| Crystal | Space group | Theory | Result |
|---|---|---|---|
| TaRuCu2 | I4/mmm | r²SCAN | Ta 5d orbital occupancy per atom 4.0; band center ε_5d − EF of occupied Ta states -3.41 eV; Ru 4d orbital occupancy per atom 7.5; band center ε_4d − EF of occupied Ru states -2.90 eV; Cu 3d orbital occupancy per atom 9.7; band center ε_3d − EF of occupied Cu states -3.44 eV |
| tetragonal ThTc₂Si₂ | No. 139 | r²SCAN | Th 6d orbital occupancy per atom 2.7; band center ε_6d − EF of occupied Th states -2.76 eV; Th 5f orbital occupancy per atom 0.5; band center ε_5f − EF of occupied Th states -1.75 eV; Tc 4d orbital occupancy per atom 6.3; band center ε_4d − EF of occupied Tc states -2.04 eV |
| orthorhombic K₂SiAs₂ | No. 72 | r2SCAN+rVV10 | K 3p orbital occupancy per atom 6.0; barycentre of the filled part of the K 3p band referenced to the valence band edge Ev -14.68 eV; Si 3p orbital occupancy per atom 2.5; As 4s orbital occupancy per atom 1.7; barycentre of the filled part of the As 4s band referenced to the valence band edge Ev -10.10 eV; As 4p orbital occupancy per atom 4.1 |
| Sr2MnTaO6 | P21/c | r2SCAN+U | Mn 3d orbital occupancy per atom 4.9; barycentre of the filled part of the Mn 3d band referenced to the valence band edge Ev -4.09 eV; Ta 5d orbital occupancy per atom 2.4; barycentre of the filled part of the Ta 5d band referenced to the valence band edge Ev -4.87 eV; O 2p orbital occupancy per atom 5.1; barycentre of the filled part of the O 2p band referenced to the valence band edge Ev -3.41 eV |